DFT results

formula & space group & case & functional & remark & result & expt. \\
\hline
MgCdZnO3 & No. 156 & (11-20) slab, 6.7 Å film & MACE-MPA-0+D3(BJ) (machine-learned potential) & - & surface energy 1.16 J/m2 & - \\
Zr2TiPdSi4 & No. 6 & - & revPBE & - & density of states within about 0.4 eV of the Fermi level 0.551 states/eV per atom & - \\
Cu3NF3 & No. 221 & point defect O_N, 1 in 4 & WC & doubtful: the average over energy may be far from the value at the Fermi level itself, and can even change the other way & density of states within about 0.4 eV of the Fermi level 0.593 states/eV per atom & - \\
AlInGa4N6 & No. 8 & - & MACE-MPA-0+D3(BJ) (machine-learned potential) & - & energy of formation -0.68 eV/atom & - \\
SnSb2Te4 & R-3m & sheet, 2 layers & rVV10 & - & ionization energy 4.91 eV & - \\
Sn2CGe & No. 160 & (11-20) slab, 5.9 Å film & GGA-PBEsol & - & surface energy 0.42 J/m2 & - \\
ZrSiC2 & No. 160 & (11-20) slab, 5.0 Å film & GGA-PBE & - & mean distance to the nearest neighbour 1.940 Å; distance between the film's outermost nuclei 3.609 Å; shortest distance between two atoms 1.824 Å & - \\
silicon-I & - & - & Tersoff (force field) & - & bulk modulus 98 GPa & bulk modulus 97.9 GPa (diamond anvil XRD) \\
wurtzite ZnSe & P63mc & (11-20) surface, 6.0 Å film & PBE0@PBE & - & electron affinity 2.92 eV & ZnSe (F-43m): electron affinity 4.1 eV \\
Ti2NbN3 & I4/mmm & - & LDA (VWN) & - & calculated band gap 0.00 eV & - \\
ordered Zr0.5Ti0.5N & No. 187 & - & LDA & doubtful & mean Fermi velocity 4.159 10⁵ m/s & - \\
bct indium & - & (001) slab, 4.6 Å film & GGA-PBE & - & mean distance to the nearest neighbour 3.293 Å; distance between the film's outermost nuclei 2.197 Å & - \\
KLaTi2O6 & No. 123 & point defect Ca_K, 1 in 4 & LDA & - & lattice constant a 3.851 Å; lattice constant c 7.729 Å; mean distance from the doped site to its 12 nearest neighbours 2.727 Å; change in volume per atom -0.271 % & - \\
MoMn & Cmmm & - & WC & - & calculated band gap 0.00 eV & - \\
ordered SnS0.5Te0.5 & No. 8 & (010) slab, 6.4 Å film & HSE06 & doubtful: the step to a band edge, which was taken from another method's bands, may not hold here & calculated smallest direct gap 0.611 eV & - \\
WC-type NbN & P-6m2 & (11-20) surface, 14.8 Å film & PET-OMat-S (machine-learned potential) & - & surface energy 2.72 J/m2 & - \\
ordered Mg0.5Cd0.25Zn0.25O & No. 160 & (11-20) slab, 6.2 Å film & PBE+D3(BJ) & doubtful: it includes the strain energy of another functional's geometry & surface energy 2.01 J/m2 & - \\
Ba4Sr & - & (100) film, about 11 Å thick ({210} on the underlying cubic axes), with Ca for the outermost Ba & GGA-PBEsol & - & mean distance to the nearest neighbour 4.039 Å; height between the outermost atoms 8.749 Å; distance from a replaced site to the nearest atom of the rest of the film 3.884 Å & - \\
vanadium(III) oxychloride & - & point defect Se_Cl in a sheet, 12.5% Se & GGA-PBEsol & - & height between the outermost atoms 5.258 Å; mean distance from the doped site to its 2 nearest neighbours 2.335 Å; change in area per atom -1.135 % & - \\
ordered Hf0.5Ti0.5O2 & No. 113 & (100) slab, 7.0 Å film & LDA & - & surface energy 1.40 J/m2 & - \\
SnGeO4 & Cmmm & (100) surface, 12.9 Å film & GGA-PBE & - & ionization energy 8.19 eV & - \\
r-boron nitride & - & nanosheet, 5 layers & LDA & doubtful & electron affinity 1.92 eV & BN (cubic, F-43m): electron affinity -0.3 eV \\
GeBiScTe4 & - & neutral Te vacancy (next to 3 Ge and 3 Sc) in a sheet, 28-atom cell & HSE06 & - & calculated widest gap near the Fermi level 1.072 eV; calculated gap between filled and empty levels 1.072 eV & - \\
Pt2Pb7Sn & No. 8 & - & GGA-PBEsol & - & density of states within about 0.4 eV of the Fermi level 0.503 states/eV per atom & - \\